DFT results

| formula | symmetry | case | theory | remark | result |
|---|---|---|---|---|---|
| W(CO) adsorbed on the Si-terminated (112) surface of tetragonal WSi₂ | - | - | rev-vdW-DF2 | - | shortest bond from adsorbate W to surface Si 2.46 Å; shortest bond from adsorbate W to surface W 3.22 Å; W-C bond length within the adsorbate 2.02 Å; C-O bond length within the adsorbate 1.16 Å |
| the gas-phase dissociative electron attachment e⁻ + EtCOOH → C2H5 + HOCO⁻ | - | parent molecule: propionic acid | ωB97M-V//ωB97X-D3(BJ) | not checked against measurements | thermochemical threshold energy at 0 K 2.52 eV |
| w-AlN | - | Si_Al–V_N, charge 0, atom: Al with 3 N at 1.89 to 1.93 Å, 1.8 Å from the defect | DFT-r2SCAN | the vacancy's electrons may be shared out unevenly | Bader charge of Al (ground state) 1.68 e; change in the Bader charge of Al (from the perfect crystal) -0.72 e |
| cerium-doped HfO₂ in the polar Pca2_1 phase, Ce on 6.25% of cation sites | - | (111)-oriented film at +1% epitaxial strain, biaxial, one Hf₃₀Ce₂O₆₄ special quasirandom structure, uniform switching through the t-phase | DFT (LDA) | the same calculation in r2SCAN+rVV10 missed its lab check; real films switch at far lower fields | intrinsic coercive field from the path's steepest slope (forward) 15.0 MV/cm; intrinsic coercive field from the path's steepest slope (backward) 15.0 MV/cm |
| argutite (GeO₂) | - | Mgᵢ defect, atoms exchanged with reservoirs of the pure elements | rev-vdW-DF2 with HSE06 band edges | a lower state may be missing; not checked against measurements | formation energy with Fermi level in mid gap -1.44 eV; most stable charge with Fermi level in mid gap 2 e |
| CH3NCH2 adsorbed on Si-terminated IrSi(011) (axes b < a < c) | - | - | rev-vdW-DF2 | this method missed its lab check | adsorption energy (negative if bound) -1.71 eV; formation energy (against CH4(g), NH3(g) and H2(g)) 1.40 eV |
| isolated neutral Sc–Ir atom pair | - | zero of energy at infinitely separated atoms, lowest electronic state obtained | scalar-relativistic PBE0 | not checked against measurements; lacks spin-orbit coupling, which matters here | interaction energy (1.6 Å apart) -0.057 eV; interaction energy (1.8 Å apart) -4.114 eV |
| reaction Zn(C2H5)2(g) + MoO2Cl2(g) → Mo(s) + ZnCl2(g) + C2H6(g) + 2 CO(g) + 2 H2(g) | - | - | RPBE//rev-vdW-DF2 | this method missed its lab check, putting depositions too far uphill | electronic reaction energy 2.18 eV; reaction free energy with each gas at 1 bar (200 °C) -0.70 eV; reaction free energy with each gas at 1 bar (300 °C) -1.21 eV; reaction free energy with each gas at 1 bar (400 °C) -1.71 eV |
| beta-Ga₂O₃ | C2/m | Al_Ga–Oᵢ, charge +1, spin 1/2, on the Ga site with 6 O at a mean 2.00 Å, about C1 symmetry, nucleus: O with 3 Ga at 1.79 to 1.92 Å, 3.55 Å from the atom with the most spin | PBEsol on HSE06 geometries | - | isotropic ¹⁷O hyperfine coupling a -1.77 MHz; axial ¹⁷O hyperfine coupling b (A∥ = a + 2b) -3.87 MHz; quadrupole coupling eQVzz/h of ¹⁷O 6.58 MHz; net spin on the atom (in its Voronoi cell) 0.022 electrons |
| H_i near the a-HfO₂/a-InGaZn₄O₇ interface | - | 3.4 Å from interface 1 in a-InGaZn₄O₇, bonded to 1 O for q = +1 and to 2 Zn for q = -1 | DFT-r2SCAN | one site in one model; a charge may be bound only by the small cell; the same calculation in HSE06 missed its lab check | effective correlation energy U (charge 0) -3.54 eV |
| amorphous In-Ga mixed oxide with a molar In-to-Ga ratio of 1:2 | - | In atom (with a share of the trapped electrons; neighbours O at 2.21, 2.28, 2.32 and 2.48 Å; nearest metal Ga at 2.95 Å; 1.77 Å from the defect) at an O vacancy (charge 0; the missing O was bonded to 2 In and 2 Ga; nearest metals Ga at 1.8 Å, In at 1.8 Å, Ga at 2.2 Å, In at 2.8 Å and Ga at 3.5 Å) | HSE06 on r2SCAN geometries | such values missed their lab check, which had only other elements; a learned potential made the glass; includes a lasting rearrangement of the glass; the sign means little, as η is near 1 | quadrupole coupling C_Q of ¹¹⁵In -111 MHz; field-gradient asymmetry η 0.84 |
| an isolated pair of neutral V and Y atoms | - | lowest electronic state found | scalar-relativistic r2SCAN | - | energy of the next electron configuration found above the lowest (1.1 Å apart) 0.04 eV; energy of the next electron configuration found above the lowest (1.2 Å apart) 0.38 eV; energy of the next electron configuration found above the lowest (1.3 Å apart) 0.59 eV; energy of the next electron configuration found above the lowest (1.4 Å apart) 0.56 eV; energy of the next electron configuration found above the lowest (1.5 Å apart) 0.55 eV; energy of the next electron configuration found above the lowest (1.6 Å apart) 0.56 eV |
| clean Si0.5Ge0.5(001)-2×1, strained to the lattice of Si (−2.0%) | - | reaction AsH3(g) → AsH2* + H* (dissociative adsorption; AsH2 goes to the Ge atom and H to the Si atom) at the two atoms of one dimer (bare Si and bare Ge), 2.36 nm² cell | transition-state theory on r2SCAN+rVV10 | this method missed its lab check on barriers; a higher saddle may lie on the way; one random arrangement of the alloy | log10 of the rate of crossing the barrier in s⁻¹ (from the gas at 1 Torr, per free site, 400 °C) 2.0; log10 of the rate of crossing the barrier in s⁻¹ (from the gas at 1 Torr, per free site, 600 °C) 2.3; log10 of the rate of crossing the barrier in s⁻¹ (from the gas at 1 Torr, per free site, 800 °C) 2.6; log10 of the rate of crossing the barrier in s⁻¹ (from the gas at 1 Torr, per free site, 1000 °C) 2.8 |
| t-ZrO₂ (001) slab in vacuum (P42/nmc, 6 cation layers) | - | Miller indices referred to a 3.6 × 3.6 × 5.2 Å cell, under +1.5% biaxial strain, clean surfaces | HSE06 on r2SCAN+rVV10 geometries | not checked against measurements; it may have no barrier to the lower form; only metastable; the k-mesh can miss a band edge | ionisation energy (mean of both faces) 8.18 eV; electron affinity (mean of both faces) 3.06 eV; computed band gap (counting any surface states) 5.12 eV |
| Ni diffusion along the Σ9 (221)[1-10] symmetric tilt grain boundary in fcc Cu | - | - | DFT-r2SCAN | this method missed its lab check | energy of the substitutional Ni above the most stable state of Ni there 0.00 eV; energy of the pair of substitutional Ni and a vacancy on Cu sites above the most stable state of Ni there 0.69 eV; energy of the Ni interstitial or interstitialcy above the most stable state of Ni there 0.96 eV |
| gas-phase dissociative electron attachment e⁻ + Ir(MeCp)(cod) → Ir(cod) + MeCp⁻ | - | cod: 1,5-cyclooctadiene | r2SCAN-D4//ωB97X-D3(BJ) | not checked against measurements | thermochemical threshold energy at 0 K 3.24 eV |
| pyridine-loss channel leading to Ru(CO)₃⁻ in gas-phase DEA to Ru(CO)₃·py | - | py: pyridine | PBE0-D3(BJ)//ωB97X-D3(BJ) | not checked against measurements | thermochemical threshold energy at 0 K -0.19 eV |
| the aqueous cleavage of the In-O bond of In(OH)2(H2O)-OZn(OH)(H2O)2 (a cluster model of an oxide of In, Ga, Zn or Sn, such as IGZO or ITO) by HF with H3O⁺ | - | 3 further explicit waters, etchant at 1 mol/L, its parts already together, an alternative to the lowest path found, a path on which the metal first binds the new group | ωB97M-V/SMD//B3LYP-D4 | this method missed its lab check; the metal has fewer neighbors than in many solids, so may react far more easily than its film; the metal may hold too few waters; ωB97M-V's barriers on metals are below measured ones; forms with a further bridge, which can be much lower, were left out | Gibbs energy barrier at 25 °C (largest rise from the reactants or any minimum reached first) 47.5 kJ/mol |
| an N dangling bond (backed by three Ga) near the interface of Al2SiO5 on GaN(0001) | - | 1.1 Å into the GaN from interface 2, the N face, (000-1), of GaN against Al2SiO5, total charge 0, reaction: among the atoms of N• + H2, a step that breaks N-H and forms N-H | DFT-r2SCAN | one path at one site in one model; a more direct path may be much lower; only H's modes are counted; not checked against measurements | zero-point correction to the forward barrier (with hydrogen) -0.013 eV; zero-point correction to the forward barrier (with deuterium) -0.009 eV; zero-point correction to the reverse barrier (with hydrogen) -0.013 eV; zero-point correction to the reverse barrier (with deuterium) -0.009 eV; zero-point correction to the reaction energy (with hydrogen) 0.000 eV; zero-point correction to the reaction energy (with deuterium) 0.000 eV |
| gas-phase dissociation InMe2Ph → InMePh + CH3 | - | - | PBE0-D3(BJ)//ωB97X-D3(BJ) | not checked against measurements | bond dissociation energy at 0 K 2.64 eV |
| gaseous CFCl2I⁻ | - | doublet, anion of: dichlorofluoroiodomethane | ωB97X-D3(BJ) | - | C-F distance 1.351 Å; C-Cl distance (center to ligand) 1.777 Å; C-I distance 2.777 Å; Cl-C-Cl angle 110 degrees; Cl-C-F angle 108 degrees; Cl-C-I angle 112 degrees |
| trimethyl(pyrrolidino)silane adsorbed on bare θ-TaN(0001), ending in Ta | - | coverage 1.12 per nm², reacted: split into SiC6H14N (on Ta), CH2 (on Ta) and H (on Ta), 1 Si-C and 1 C-H bonds opened | vdW-DF2 | the same calculation in r2SCAN+rVV10 missed its lab check; the surface is metastable, as it has a lower form; other products may be lower | reactive adsorption energy from the gas (negative if exothermic) -2.10 eV |
| V₃CP | Cmcm | r²SCAN meta-GGA geometry, axes labelled b, c, a from longest to shortest | LAK + Boltzmann transport with a constant mean free path | the same calculation in r2SCAN missed its lab check; so anisotropic that a polycrystal's value can lie far from the mean | apparent carrier density from the size of the mean Hall coefficient at 295 K 2.98 ×10²² cm⁻³; Hall mobility at 295 K per nm of mean free path 1.82 cm²/(V s) |
| Br-terminated Si(100)-(2×1) (one Br per dimer atom) | - | one impact of a neutral 5 eV H atom, incident along the normal, aimed at a point 0.1 Å from the highest Si atom, on a line that passes 0.77 Å from Br 2.1 Å above the top and 0.10 Å from Si at the top, slab at 0 K, depths below the host's highest atom, negative above it | r2SCAN molecular dynamics | one trajectory, not a mean | distance from the projectile to its nearest atom (at 143.3 fs) 1.28 Å |
| hydrogenated amorphous carbon (a-C:H) with 36% H (modelled as C96H54) | - | reaction C=C + H2O → C(OH)-CH of one molecule with one C=C bond, at one 1.34 Å bond picked as typical, with the attacked C bonded to 1 H and 2 C, and the double bond's other C to 3 C at angles of 117° and 126° to the bond, in the product | r2SCAN+rVV10 | the glass is a bond-switching model | distance from the attacked C to the double bond's other C 1.52 Å; distance from the attacked C to the molecule's O 1.40 Å; distance from the molecule's O to the transferred H 3.23 Å; distance from the double bond's other C to the transferred H 1.09 Å |
| gaseous SiH(NHtBu)2 | - | name: bis(tert-butylamido)hydridosilicon | binary-encounter-Bethe (BEB) theory on Hartree-Fock orbitals with an ωB97M-V threshold | not checked against measurements | peak total electron-impact ionization cross section 28.9 Å²; electron energy at the peak of the ionization cross section 74 eV |
| NaAg2 | Fd-3m | r2SCAN structure | LAK + Boltzmann transport with a constant mean free path | the same calculation in r2SCAN missed its lab check | ordinary weak-field Hall coefficient at 295 K (negative if electron-like) -1.66 ×10⁻¹⁰ m³/C |
| OH-terminated amorphous Ta₂O₅ (4.7 OH nm⁻²) | - | reaction pyridine → C5H5N(H)* (in which the surface's O-H bond parts, with what it took from the surface in brackets), cell footprint 1.27 nm² | optB88-vdW//r2SCAN+rVV10 | not checked against measurements; one patch of a glass that a learned potential made; the product isn't quite the equation's; the slab has a lower form | reaction energy (from the separated reactants to the adsorbed products) -1.30 eV |
| amorphous InGaZnO4 of low density (5.24 g/cm³) | - | O atom (bonded to 2 Ga and 1 Zn; 3.34 Å from the defect) at an O vacancy (charge 0; the missing O was bonded to 2 Ga and 1 Zn; nearest metals Ga at 1.4 Å, Ga at 1.6 Å, Zn at 2.2 Å, Ga at 3.3 Å and In at 3.3 Å) | LAK on r2SCAN geometries | such values missed their lab check; a learned potential made the glass | quadrupole coupling C_Q of ¹⁷O 3.65 MHz |
| orthorhombic Hf₀.₅Zr₀.₅O₂ sandwiched between two TiN(111) electrodes with 5.6 extra O/nm² | - | O atom (bonded to 2 Zr at 2.13 to 2.16 Å and 2 Hf at 2.17 to 2.22 Å; 2.9 Å from the defect's centre; 4.3 Å into the orthorhombic Hf0.5Zr0.5O2 from the electrode's outer plane that the polarization points towards) at C on O's site (1.4 Å outside the electrode's outer plane that the polarization points towards) in a stack | r2SCAN ΔSCF | atoms' shifts narrowly missed their lab check; one small model of the interface; the oxide has a head-to-head domain wall; the oxide's binding energies are probably too high | core-level O 1s binding energy (from the Fermi level, calibrated to one measured line) 531.64 eV |
| isolated neutral Al–La atom pair | - | spin-polarized (unrestricted), lowest state found | scalar-relativistic PBE0 | unlike r2SCAN's | net number of unpaired spins (0.25 Å apart) 4 |
| electron-induced dipolar dissociation of gaseous TiF(NH₂) into F⁻ and Ti(NH₂)⁺ | - | - | CCSD(T)//ωB97X-D3(BJ) | not checked against measurements | thermochemical threshold energy at 0 K 9.58 eV |